Crystal & Case & Method & r(H-Zr) at the TS, bond formed [Å] & r(Al-F) at the TS, bond formed [Å] & Aluminum-hydrogen distance in the transition-state geometry, for the bond that breaks [Å] & Fluorine-zirconium distance in the transition-state geometry, for the bond that breaks [Å] & Lower limit of the imaginary vibrational frequency at the transition state [1/cm] \\
\hline
beta-ZrF$_4$ ($\bar{1}$11) & ligand transfer F* + AlH(CH3)2 → H* + AlF(CH3)2, which hands H to a top Zr atom (originally bonded to 6 F), cell area 1.80 nm² & r²SCAN+rVV10 & 1.86 & 1.82 & 2.36 & 2.12 & 66 \\